{"compound": "NbPd", "system": "thin (100)-oriented layer, thickness t ≈ 9 Å (ordered-cell indices), Hf substitution at the outermost Nb sites", "method": "DFT-PBEsol", "near-Fermi-level density of states (DOS, window half-width ≈ 0.2 eV) [states/eV per atom]": 0.688}
{"compound": "Hf₃RhCu₂Al₃", "space_group": "P31m", "system": "neutral rhodium-on-aluminum antisite defect, calculated in a cell of 54 atoms", "method": "r2SCAN+SOC", "near-Fermi-level density of states (DOS, window half-width ≈ 0.4 eV) [states/eV per atom]": 0.604}
{"compound": "ScIn4GaN6", "space_group": "Cm", "system": "neutral Sc-on-In antisite (site 3 of 4), 36-atom cell, from the pure elements", "method": "SG4", "E_form [eV]": -3.41}
{"compound": "AgCu₂", "space_group": "Fd3̄m", "method": "DFT-PBEsol", "near-Fermi-level density of states (DOS, window half-width ≈ 0.4 eV) [states/eV per atom]": 0.297}
{"compound": "Sn2Ge2S3Se5", "space_group": "Pm", "method": "rVV10", "ΔE_f [eV atom⁻¹]": -0.25}
{"compound": "K3Rb2AuO2Te", "space_group": "P-4m2", "method": "DFT-PBEsol", "static relative permittivity": 8.2}
{"compound": "CrRu₅Si₄", "space_group": "P4/mmm", "method": "DFT-r2SCAN", "remark": "not the ground state", "a [angstrom]": 2.913, "lattice parameter c [angstrom]": 14.81}
{"compound": "Zr₆C₃O₂", "space_group": "C2/m", "system": "neutral oxygen vacancy defect, calculated in a cell of 33 atoms", "method": "DFT-r2SCAN", "avg. 1NN radial relaxation around the defect (+ outward, − inward) [angstrom]": 0.026, "maximum change in position of a host atom [angstrom]": 0.043}